Calculated properties

When cadmium at the gallium position paired with cadmium at the gallium position in wurtzite gallium nitride [P6$_{3}$mc] (charge +1, spin 3/2, about C1 symmetry, nucleus: Cd with 4 N at 2.12 to 2.23 Å, part of the defect, 2.17 Å from the atom with the most spin) is calculated with HSE06, the spin density integrated over the atom's Voronoi cell is 0.066 electrons, the PAW-sphere s spin population of the atom is -0.029 electrons, the atomic p spin population ρ$_{p}$ (PAW sphere) is 0.041 electrons, the integrated d spin density inside the atomic PAW sphere is 0.070 electrons and the f-orbital spin population in the atom's PAW sphere is 0.006 electrons.
When the iridium interstitial in cubic CoSi$_{2}$ (cobalt disilicide) [Fm$\bar{3}$m] is calculated with PBEsol on r2SCAN geometries (remark: not checked against measurements; it pushes an atom of Co off its site), the heat of solution of Ir from bulk iridium is -0.68 eV.
We ran optB88-vdW//rev-vdW-DF2 on the surface reaction Si$_{3}$H$_{8}$* → SiH$_{3}$SiH$_{2}$SiH$_{2}$* + H* over MnP-structured RhSi(011), Si-terminated, axes b < a < c, with a preadsorbed Cl density of 8.8 per nm² (1.58 nm² cell) (remark: not checked against measurements) and found that its reaction energy relative to isolated adsorbed species, without coadsorbate interactions is -1.20 eV.
When the gas-phase silylation reaction RhCl₃ + SiHCl₃ → Rh(SiCl₃)Cl₂ + HCl is calculated with ωB97X-D3(BJ) (remark: a ground state's spin is unsure), the S(products) − S(reactants) at 298 K and 1 bar is -19.8 J/(mol K) and the zero-point energy correction to the reaction enthalpy is -5.3 kJ/mol.
When an O atom (bonded to 2 Ga and 1 Zn; 3.66 Å from the defect) at an O vacancy (charge 0; the missing O was bonded to 2 Ga and 1 Zn; nearest metals Zn at 1.3 Å, Ga at 1.6 Å, Ga at 2.8 Å, Ga at 3.2 Å and Ga at 3.5 Å) in a-Ga-Zn-O (cation ratio Ga:Zn = 2:1) is calculated with HSE06 on r2SCAN geometries (remark: such values missed their lab check; a learned potential made the glass; includes a lasting rearrangement of the glass), the C_Q(¹⁷O) is 5.61 MHz.
When an O atom (bonded to 1 In, 2 Ga and 1 Zn; 3.74 Å from the defect) at an O vacancy with one H 5.5 Å away (charge +1; as H on metal; the missing O was bonded to 1 In and 2 Ga; the metals nearest to the vacant site are Ga at 1.8 Å, Ga at 2.1 Å, In at 2.3 Å, Ga at 2.8 Å and Ga at 3.3 Å) in amorphous indium gallium zinc oxide with an atomic ratio of In:Ga:Zn = 2:3:1 is calculated with LAK on r2SCAN geometries (remark: such values missed their lab check; a learned potential made the glass), the C_Q(¹⁷O) is 3.82 MHz.
We ran HSE06 at r2SCAN's lattice on beryllium at the gallium position paired with the hydrogen interstitial in CuAu-I ordered In$_{0.5}$Ga$_{0.5}$As [P$\bar{4}$m2] (In and Ga in alternate (001) planes (the real alloy is mostly random), charge 0, Cs symmetry, local vibrational mode: the highest of 6, mainly a stretch of As-H) (remark: the cell may be too small) and found that its vibrational wavenumber in the harmonic approximation using a cell with 64 sites and a single k point is 2074 cm^-1.
We ran optB88-vdW//rev-vdW-DF2 on atomic H adsorbed on Al-terminated θ-CuAl2(001) precovered with 16.4 H per nm² (1.83 nm² cell) (remark: the same calculation in rev-vdW-DF2 missed its lab check on clean surfaces; the surface itself rearranges; may include a further rebuilding of the surface; the clean surface's cell may differ in width) and found that its weakening of adsorption relative to the clean surface (positive if weaker) is 0.02 eV.
When an O atom (neighbours Ga at 1.91 Å (which has 4 O), Zn at 1.94 Å (4 O), Zn at 1.99 Å (3 O), Zn at 2.04 Å (4 O); 2.54 Å from the defect) at interstitial H (charge -1; as H on metal; nearest metals Zn at 1.7 Å, Zn at 1.7 Å, Zn at 2.6 Å, Ga at 2.7 Å and Zn at 2.7 Å) in a-Ga-Zn-O (cation ratio Ga:Zn = 1:2) is calculated with r²SCAN (remark: not checked against measurements; a learned potential made the glass; usually not the lowest form at this charge; without the cell's charged background, about 0.2 eV higher per unit of positive charge; with the core hole its sign may differ), the initial-state O 1s core-level binding energy shift relative to the O average in the defect-free film is -0.07 eV and the initial-state O 1s core-level shift (CLS) from the same atom's binding energy in the pristine structure is -0.52 eV.
We ran ωB97M-V/C-PCM//B3LYP-D4 on the aqueous oxidation of the Si-C bond of Si(OH)F2-CH2SiH3 (a cluster model of SiC or SiCO) by H2O2 with F⁻ (3 further explicit waters, etchant at 1 mol/L, its parts already together, multistep oxidation) (remark: this method missed its lab check; the change with temperature is unreliable; probably too high, as this functional overestimates saddles with a long O-O bond) and found that its per-bond log10 TST rate (rate in s⁻¹) for 1 M preassociated etchant at T = 80 °C is -6.8.
When arsenic at the silicon position paired with a silicon antisite on the carbon site in 4H-silicon carbide (4H polytype, charge -1, on the C site with 4 Si at 1.88 to 1.90 Å and the Si site with 4 C at 1.88 to 1.89 Å, atom: As with 3 C at 2.06 to 2.07 Å and 1 Si at 2.23 Å, part of the defect) is calculated with PBEsol ΔSCF on r2SCAN geometries (remark: such values missed their lab check; less sure, as charge may have moved towards the hole), the ΔE$_{B}$(As 3d) relative to As_Si (q = +1) is -2.63 eV.
When nitrogen substituting for oxygen near the interface of amorphous Al$_{2}$O$_{3}$ on amorphous InGaZn$_{4}$O$_{7}$ (0.0 Å into the amorphous Al2O3 from interface 1, at a site bonded to 2 Al + 2 Zn) is calculated with HSE06 (remark: one site in one model; the glass itself may hold the carrier; a lower electronic state wasn't relaxed; includes a wider rearrangement of the stack; this method missed its lab check), the vertical defect level above the valence band edge of amorphous InGaZn$_{4}$O$_{7}$, charge state +3 to +2 is 2.22 eV, the reorganisation energy released in charge state +2 after vertical charge transition from +3 is 1.57 eV and the mass-weighted structural difference between the equilibrium geometries in charge states +3 and +2 is 3.3 amu^½ Å.
We ran one-shot HSE06 on r2SCAN+rVV10 orbitals and geometries on a free-standing (10-10) film of 6 cation layers cut from wurtzite (P63mc) GaN (2×1 cell, bare, doped with 1 In for Ga per 33 Å² cell, dopants in the second cation layer) (remark: not checked against measurements) and found that its solution energy (taking up wurtzite InN and giving off wurtzite GaN) is 0.281 eV per In.
We ran a mean-field microkinetic model on r2SCAN+rVV10//rev-vdW-DF2 (worse than guessing on published processes) on thermal ALD of RuAl on Al/Ru-terminated RuAl(110) from [RuCl2(CO)3]2, then Al(C2H5)3 (doses: 10 Pa for 2 s then 100 Pa for 10 s, with 5 s purges) (remark: this model missed its lab check; growth from the precursor alone may be false; the model has no sink for the precursor's carbon, so any that stays limits growth; the slab's lower magnetic state isn't used; no growth of RuAl, with solid C favoured; that may be false, as this functional puts deposition too far uphill) and found that its net growth per cycle (GPC) of Al at 100 °C is 0.026 atoms/nm² and its net growth per cycle (GPC) of Ru at 100 °C is 0.026 atoms/nm².
We ran r2SCAN+rVV10 on the etch step (*Ge)(*Si)(*SiF)SiF + F(g) → (*Si)(*SiF)SiF2 + *Ge• (F• breaking the Si-Ge back bond, from the Si side; Ge in place of one of the site's Si neighbours) on Si(100)-(2×1) slab fully F-capped at the dimers, one F per dimer atom (1.18 nm² cell) (remark: its electronic state is in doubt) and found that its bond distance of the new Si–F bond in the final state is 1.59 Å.
We ran HSE06 on germanium at the silicon position paired with nitrogen at the oxygen position in low quartz (silica) (in its lowest form at each charge) (remark: the supercell may bias an open shell's anisotropy; not checked against measurements) and found that its formation energy sensitivity to equibiaxial tensile strain in the (001) plane for the defect with charge 0, ∂E$_{form}$/∂ε is -17 meV/%, its strain derivative of the defect formation energy for uniaxial stress along [100] (tensile strain positive), charge state 0, minimum over defect orientations is -19 meV/% and its dE_f/dε for uniaxial stress ∥ [100] (ε > 0 in tension, q = 0, max. over orientations) is -3 meV/%.
We ran r2SCAN+rVV10 on rescaled r2SCAN geometries on B at a vacancy trap site in hexagonal Zr (zirconium) [P6$_{3}$/mmc] (B next to 6 Zr, including the vacancy's formation, B taken from B2H6 with release of H2) (remark: not checked against measurements; a site further from the vacancy may bind it more) and found that its solution energy E$_{sol}$ excluding zero-point energy is 1.86 eV and its energy of solution corrected for zero-point vibrations using r2SCAN frequencies is 1.51 eV.
We ran ωB97X-D3(BJ) on the gas-phase oxidative addition TaHCp2 + Si2H6 → TaH(SiH3)2Cp2 and found that its net atomic charge of Ta in the product from Hirshfeld population analysis is 0.22 e.
We ran optB88-vdW//rev-vdW-DF2 on formation of cyclo[C(CHO)CHCHCHCH]* and H* from cyclo[C(CH$_{2}$O)CHCHCHCH]* on the Ir(100) facet (remark: the same calculation in rev-vdW-DF2 missed its lab check) and found that its activation barrier relative to the adsorbed reactant is 0.74 eV.
When silicon on the carbon site near the interface of nitrided SiO$_{2}$ on 4H-SiC(11$\bar{2}$0) (6.8 Å into the 4H-SiC from interface 2, at a site bonded to 4 Si) is calculated with HSE06 (remark: one site in one model), the net magnetic moment (spin only) in charge state +2 is 2 μB, the shortest bond length of the Si atom, to Si, charge state +2 is 2.175 Å, the IAO partial charge on Si (charge state +2) is 0.01 e and the Hirshfeld spin moment of the Si atom carrying the most spin, charge state +2 is 0.44 μB.
When Hf at the Σ5 (001) twist grain boundary in fcc Rh (one solute atom per 0.72 nm²) is calculated with RPBE (remark: the same calculation in r2SCAN missed its lab check), the energy change on moving the solute from a substitutional site in bulk Rh to the most stable segregation site is -0.44 eV.
When a Zn atom (bonded to 5 O at 1.95 to 2.50 Å) in amorphous indium gallium zinc oxide with an atomic ratio of In:Ga:Zn = 2:1:3 (defect-free, quenched sample 4) is calculated with r2SCAN with semicore states (remark: such values missed their lab check; a learned potential made the glass), the ⁶⁷Zn NQCC (C_Q) is 17.7 MHz.
We ran r2SCAN+rVV10 on one monolayer of Sn$_{2}$SSe in the SnS structure type, oriented with Sn,S above and Sn,Se below (uniform polarization reversal at fixed lattice) (remark: not checked against measurements) and found that its energy barrier ΔE for ferroelectric switching is 117.92 meV per 4-atom cell.
We ran ωB97X-D3(BJ) on the transition state of the gas-phase ligand exchange Rh(Me-amd)(CO)2 + Al(CH3)3 → Rh(CH3)(CO)2 + Al(Me-amd)(CH3)2 (singlet path, step 1 of 2; Me-amd: N,N'-dimethylacetamidinate) and found that its r(Al–N) for the bond made in the reaction is 1.99 Å and its MBO of the Al–N bond that forms in the reaction is 0.46.
When the gas-phase dissociative ionization e⁻ + V(SiMe3)Cl3 → V(SiMe3)Cl2⁺ (rearranged) + Cl + 2 e⁻ is calculated with PBE0-D3(BJ)//ωB97X-D3(BJ) (remark: not checked against measurements), the thermodynamic threshold energy at 0 K is 9.94 eV.
We ran r²SCAN on a near-interface O interstitial at Al$_{2}$O$_{3}$ on Al$_{0.25}$Ga$_{0.75}$N(0001) (5.9 Å into the Al0.25Ga0.75N from interface 1, the Ga face, (0001), of Al0.25Ga0.75N against Al2O3, bonded to 1 Al + 3 Ga at charge +2, bonded to 1 Al + 2 Ga at charge -2) (remark: one site in one model; its depth differs with its charge; the same calculation in HSE06 missed its lab check) and found that its effective U for charge state -1 is -0.78 eV.
We ran PBEsol ΔSCF on r2SCAN+rVV10 geometries on a C atom (bonded to 3 H and Si; one of 2 alike) of intact adsorbed SiMe2(NMe2)2 on fluorinated wurtzite ZnO(10-10), with 11.9 F per nm² (coverage 0.75 per nm²) (remark: not checked against measurements; the surface is metastable, as it has a lower form; a bond of the surface opens) and found that its ΔBE(C 1s) relative to C bonded to 3 H and 1 Si in Me2Si(NMe2)2(g) is 1.29 eV.
When the reaction Zn(C2H5)2* → Zn(C2H5)* + C2H5* on Ni(111) is calculated with RPBE//rev-vdW-DF2 (remark: this method puts whole depositions too far uphill), the reaction energy relative to isolated adsorbed species, without coadsorbate interactions is -1.03 eV.
We ran r2SCAN+rVV10 with HSE06 band edges on bromine at the tellurium position in zinc-blende ZnTe (remark: this method missed its lab check on levels) and found that its zero-phonon line (ZPL) for hole capture at q = -1 is 1.42 eV, its E$_{rel}$ (h⁺ capture at q = -1) is 0.52 eV, its mean phonon energy ħω for hole capture at q = -1 is 18 meV, its classical activation barrier to radiationless hole capture at a centre of charge -1 is 0.39 eV and its PL band width W(300 K) for hole capture by the -1 state is 0.39 eV.
We ran HSE06 on r2SCAN+rVV10 geometries on wurtzite-type Al$_{0.67}$Sc$_{0.33}$N with yttrium substituted on 16.7% of the cation sites ((0001) film at -3% biaxial strain, one quasi-random Al24Sc16Y8N48 cell, uniform polarization reversal through the layered hexagonal structure) and found that its calculated bandgap (at the transition state) is 2.05 eV.
When a Si atom (in C3H9Si; bonded to 3 C, and to O of the surface) of reacted SiMe3Cl (split into C3H9Si (on O) and Cl (on Hf)) on bare amorphous HfO2 (coverage 0.84 per nm²) is calculated with r2SCAN ΔSCF on r2SCAN+rVV10 geometries (remark: not checked against measurements; one small patch, and a learned potential made the glass; other products may be lower), the Si 2p3/2 BE shift referenced to Si attached to 3 C and one Cl in chlorotrimethylsilane vapor is -0.95 eV, the initial-state part of the Si 2p3/2 shift relative to Si bonded to 3 C and Cl in gaseous SiMe3Cl is 0.08 eV and the final-state contribution to the Si 2p3/2 core-level shift vs. Si bonded to 3 C and Cl in gas-phase SiMe3Cl is -1.03 eV.
When a Pt atom (bonded to 3 C, and to 2 N of the surface) of adsorbed Pt(MeCp)Me3 (with a ligand detached from its metal) on bare (10$\bar{1}$0) face of AlN (coverage 1.08 per nm²) is calculated with r2SCAN ΔSCF on r2SCAN+rVV10 geometries (remark: not checked against measurements; partly dissociated, with a bond stretched by over 18%; less sure for a transition metal in a compound), the core-level Pt 4f7/2 binding-energy shift (relative to Pt bonded to 8 C in gaseous Pt(MeCp)Me3) is -0.11 eV, the initial-state part of the Pt 4f7/2 shift (relative to Pt bonded to 8 C in gaseous Pt(MeCp)Me3) is 1.24 eV and the final-state (screening) part of the Pt 4f7/2 shift (relative to Pt bonded to 8 C in gaseous Pt(MeCp)Me3) is -1.35 eV.